Computed values

WC run on MgCdSeTe [R3m], at 2 GPa finished: atomic volume = 28.9 A^3/atom
r²SCAN+D3(BJ) run on Ag2GaAl2 [P-3m1, #164] finished: formation energy per atom = 0.11 eV/atom
optB86b-vdW run on KLiZnTe2 [P3m1] finished: formation energy per atom = -0.83 eV/atom
HSE06+D3(BJ) run on ordered W0.75Mo0.25S1.25Se0.75 [P3m1, #156], +1.6% uniaxial strain along [11-20] (remark: without LO-TO splitting) finished: highest phonon wavenumber at q = 0 (without LO–TO splitting) = 494 cm-1
SCAN run on Mn2CoSn [F-43m, #216], +1% biaxial strain in the (111) plane finished: DOS within ~0.2 eV of EF = 0.235 states/eV per atom, average vF = 7.374 10⁵ m/s
HSE12s run on SrIrZn2 [R3m, #160], -4.5% biaxial strain in the (0001) plane finished: lowest optical-branch frequency at the BZ center (negative for an imaginary mode) = 53.51 cm-1
r²SCAN run on ordered Sc0.375In0.375Al0.25N [P2/m, #10], -2% uniaxial strain along [010] finished: unit-cell parameter a = 5.475 Å, b lattice parameter = 6.196 Å, length of lattice vector c = 5.523 Å, crystallographic density Dx = 6.088 g/cm3, mean NN distance = 2.170 Å, minimum distance from Al to its nearest neighbors = 2.105 Å
HSE06 run on zinc-blende GaN, -0.8% biaxial strain in the (001) plane finished: calculated Eg (direct) = 3.031 eV; vs experiment: unstrained GaN (cubic, F-43m): band gap 3.3 eV